We ran ωB97M-V//ωB97X-D3(BJ) on gaseous CuO (name: copper monoxide) and found that its O 2p contribution to the hole orbital after ionisation without geometry relaxation is 84 %, its Cu 3d contribution to the hole orbital after ionisation without geometry relaxation is 13 % and its √⟨r²⟩ of the orbital emptied upon vertical ionization is 1.1 Å. When interstitial Cl in FeSi-type RuSi (P213) is calculated with HSE06, the minimum Cl–Si interatomic distance in charge state +1 is 2.08 Å and the minimum Cl–Si interatomic distance in charge state 0 is 2.08 Å. We ran rev-vdW-DF2//r²SCAN+rVV10 on the reaction Sc (adatom) + In (top layer) → Sc (top layer) + In (adatom) (incorporation of an adatom) on clean (10-10)-oriented InN surface (1.61 nm² simulation cell) (remark: not checked against measurements) and found that its E_inc (negative = favorable) is -1.71 eV. We ran binary-encounter-Bethe (BEB) theory on Hartree-Fock orbitals with an ωB97M-V threshold on gaseous InMe3(NH3) (name: amminetrimethylindium) (remark: not checked against measurements) and found that its total electron-impact ionization cross section at 70 eV is 17.0 Å², its total electron-impact ionization cross section at 100 eV is 16.5 Å², its total electron-impact ionization cross section at 200 eV is 13.2 Å², its total electron-impact ionization cross section at 500 eV is 7.84 Å² and its total electron-impact ionization cross section at 1000 eV is 4.79 Å². When an O atom (bonded to 4 Zn; 3.33 Å from the defect) at interstitial H (charge +1; as a hydroxyl; nearest metals Zn at 2.4 Å, Zn at 2.5 Å, Zn at 2.5 Å, Zn at 2.6 Å and Ga at 2.8 Å) in In-Ga-Zn oxide (amorphous, 1:3:6 metal atomic ratio) is calculated with r2SCAN (remark: not checked against measurements; a learned potential made the glass; without the cell's charged background, about 0.2 eV higher per unit of positive charge; with the core hole its sign may differ), the initial-state O 1s core-level shift (CLS) from the mean O binding energy in the defect-free film is 0.10 eV and the initial-state contribution to the O 1s binding energy shift, referenced to the same atom with no defect present is 0.16 eV. We ran DD-r²SCAN on a Fe substitutional on Al (FeAl) in alpha-alumina (R-3c, #167) (μ_tot(q = +2) = 3 μB, μ_tot(q = +1) = 2 μB) (remark: such values missed their lab check) and found that its Eem for electron capture at q = +2 (vertical, if radiative) is 7.95 eV, its vertical defect-to-conduction-band transition energy, initial charge +1 is 9.67 eV, its classical (Franck-Condon) emission energy for radiative hole capture at charge +1 is 0.48 eV and its vertical photoionisation energy for hole release from charge state +2 is 2.20 eV. We ran r2SCAN on an H atom (neighbours Zn at 1.78 Å (which has 4 O), Zn at 1.81 Å (3 O), Zn at 1.98 Å (4 O); nearest O at 2.46 and 2.54 Å) at interstitial H (charge 0; as H on metal; nearest metals Zn at 1.8 Å, Zn at 1.8 Å, Zn at 2.0 Å, Zn at 2.6 Å and Ga at 2.8 Å) in a-GaZnO (Ga:Zn = 1:2) (remark: a learned potential made the glass; the structure isn't a minimum in HSE06; this form is never the stable one in HSE06) and found that its ¹H a_iso is 572 MHz, its smallest-magnitude principal value of the ¹H hyperfine tensor is 570 MHz, its principal ¹H hyperfine coupling constant of intermediate magnitude is 571 MHz and its largest-magnitude eigenvalue of the ¹H hyperfine matrix is 573 MHz. We ran r2SCAN on an O self-interstitial (O_i) in baddeleyite-type hafnium oxide (charge 0, at a 3-fold site of O, C1 symmetry, local vibrational mode: the only one, mainly a stretch of O-O) (remark: its lab check passed, but had no case like this) and found that its harmonic frequency ω is 925 cm⁻¹, its harmonic frequency ω with the defect oxygen atom labeled as ¹⁸O instead of ¹⁶O is 900 cm⁻¹ and its harmonic LVM frequency (¹⁸O instead of ¹⁶O on one atom 1.48 Å away from the defect oxygen) is 899 cm⁻¹.